Calculated properties

When Cs₂V₅O₁₃ (I4mm, tetragonal) is calculated with r²SCAN+U, the degree of spin polarisation of a current flowing in the best direction is 0.0 %, the maximal altermagnetic spin-splitting energy is 0.00 eV and the average altermagnetic spin splitting is 0.000 eV. We ran r²SCAN on CrTiTaO₆ (Cm, monoclinic) and found that its magnetization M is 0.00 μ_B/atom. When RuV(BO3)2 (R-3) is calculated with r²SCAN+U, the calculated band-gap energy is 0.36 eV. When LaPd3Pt2 (Amm2) is calculated with r²SCAN, the volume is 18.5 Å^3/atom.